r2SCAN+rVV10 predicts that CoTeI (space group Pmmn) has an electric field gradient Vzz at Co of -2.90 ×10²¹ V/m², a Co quadrupolar asymmetry parameter ηQ of 0.65, an absolute value of eQV_zz/h at the cobalt nucleus of 29.4 MHz, a frequency of the uppermost Co NQR line of 6.03 MHz, an electric field gradient Vzz at Te of -16.7 ×10²¹ V/m² and a Te quadrupolar asymmetry parameter ηQ of 0.95.
r2SCAN+rVV10 predicts that Na3Fe(NH3)(CN)5·7H2O (space group P-1) has a Fe 3d orbital occupancy per atom of 6.8, an occupied Fe 3d band centre relative to the VBM of -1.19 eV, a C 2p orbital occupancy per atom of 2.5, an occupied C 2p band centre relative to the VBM of -3.90 eV, an O 2p orbital occupancy per atom of 5.0 and an occupied O 2p band centre relative to the VBM of -4.75 eV.